DFT results

We ran rev-vdW-DF2 on a single substitutional Ga impurity in the surface plane of Ti(0001) (remark: magnetic, but relaxed without spin; not fully relaxed) and found that its vertical offset of Ga above the highest atoms of the clean substrate is 0.21 Å, its Ga off-centering distance is 0.21 Å, its shortest Ga–Ti distance is 2.87 Å, its partial charge on Ga from Bader analysis is -1.16 e and its largest shift in a host atom's position is 0.08 Å.